DFT results

We ran DFT (PBE) on HfZr3O8 (Pmm2) and found that its me* is 0.85 m_e.
We ran DFT (r2SCAN) on Mg₄ZrSnO₈ (P2/m) and found that its me* is 0.48 m_e.
We ran DFT (r2SCAN) on Lu₂GaAlO₆ (R3) and found that its me* is 0.39 m_e.
We ran DFT (PBEsol) on Sn₂HfTiO₆ (Amm2) and found that its me* is 0.96 m_e.
When Mg₃ZnO₄ (Imm2) (-2% [100] uniaxial strain) is calculated with DFT (PBE), the me* is 0.31 m_e.
We ran optB86b-vdW on GaAlN2 (P3m1) and found that its me* is 0.23 m_e.
We ran SCAN on GeSn₅N₈ (F4̄3m) (+1.5% [001] uniaxial strain) and found that its me* is 0.11 m_e.
We ran DFT (PBEsol) on CaMg₂Sb₂ (P3̄m1) and found that its me* is 0.30 m_e.
When PbSrHf₂O₆ (P4mm) is calculated with DFT (r2SCAN), the me* is 0.52 m_e.
We ran TPSS on a sheet of indium monoselenide (biaxial in-plane strain ε = +0.75%) and found that its me* is 0.19 m_e.
We ran DFT (PBE) on La2SO6 (C2/c) and found that its me* is 2.06 m_e.
We ran DFT (r2SCAN) on In₃AlB₂N₆ (Cm) (under an applied pressure of 2.5 GPa) and found that its me* is 0.24 m_e.
We ran DFT (PBEsol) on Ca₄BiSbO (I4mm) and found that its me* is 0.21 m_e.
We ran DFT-LDA on MgSn3O4 (P4mm) and found that its me* is 0.44 m_e.
We ran GFN1-xTB (tight binding) on GeSi15 (Amm2) (+0.5% biaxial strain in the (010) plane) and found that its me* is 0.35 m_e.
We ran SCAN on MgZnTe₂ (P4̄m2) and found that its me* is 0.15 m_e.
We ran DFT (PBEsol) on In₅AlP₄As₂ (Cm) ((001)-plane biaxial strain: +1%) and found that its me* is 0.04 m_e.
When BaSc2ZrO6 (R32) is calculated with DFT (PBEsol), the me* is 0.66 m_e.
When BaTiF6 (R-3) (on the lattice of BaSnF6) is calculated with DFT (PBE) (remark: doubtful), the me* is 5.47 m_e.
We ran r2SCAN+rVV10 on GaBN₂ (P3m1) and found that its me* is 0.38 m_e.
We ran PBE+D3 on NaMgF3 (Pnma) (+1.5% uniaxial strain along [100]) and found that its me* is 0.53 m_e.
When lutetium phosphate (P6₂22) (same cell size and shape as CePO₄) is calculated with DFT (PBEsol), the me* is 0.51 m_e.
When Pb₂ZrSnO₆ (Cm) is calculated with vdW-DF2, the me* is 0.45 m_e.
We ran GLLB-SC on quartz (silica) (P3₂21) and found that its me* is 0.54 m_e. Experimentally, SiO2 (amorphous) has an electron mass of 0.5 m_e (film, tunnelling effective mass, thermally grown thin oxide, Fowler-Nordheim tunnelling).
We ran PBE+D3 on rutile zinc fluoride (uniaxial [001] strain of +3%, laterally clamped) and found that its me* is 0.42 m_e.
We ran DFT (r2SCAN) on Ca₂TiSnO₆ (P4/mmm) (under an applied pressure of 3 GPa) (remark: doubtful) and found that its me* is 0.68 m_e.
When LiGaF₄ (R3̄m) is calculated with DFT (PBE), the me* is 0.60 m_e.
We ran DFT-LDA on zinc-blende cadmium telluride (under an applied pressure of 1 GPa) and found that its me* is 0.06 m_e. As measured, CdTe (zincblende, F-43m) at ambient pressure has an electron mass of 0.096 m_e (298 K).
We ran DFT (PBEsol) on In₂GaAlS₅O (Cm) and found that its me* is 0.18 m_e.
We ran DFT (PBE) on K3IBr2 (P-3m1) and found that its me* is 0.38 m_e.
We ran RPBE on Sn₃Ge₂SiN₈ (Pm) (-0.75% [100] uniaxial strain) and found that its me* is 0.20 m_e.
When CaGaSiH (P3m1) (on the lattice of CaGaGeH) is calculated with DFT (r2SCAN), the me* is 0.26 m_e.